First-principles data

- amorphous InGaZnO4 (cooled at 270 K/ps), Ga atom (bonded to 5 O; 3.21 Å from the defect) at an O vacancy holding two H (charge +2; as one H on metal and a hydroxyl; the missing O was bonded to 1 In, 1 Ga and 2 Zn; nearest metals Ga at 1.8 Å, In at 2.1 Å, Zn at 2.4 Å, Zn at 2.5 Å and In at 3.5 Å): DFT (r2SCAN) (remark: not checked against measurements; a learned potential made the glass; without the cell's charged background, about 0.2 eV higher per unit of positive charge; with the core hole its sign may differ) initial-state Ga 1s core-level binding energy shift relative to the Ga average in the defect-free film 0.04 eV, ΔEB(Ga 1s, initial state) with respect to the same site in the defect-free cell 0.08 eV